At the DFT (PBEsol) level, Al₂As₃Ga₂P (Fmm2, No. 42) (remark: doubtful) shows a static dielectric constant κ of 13.0.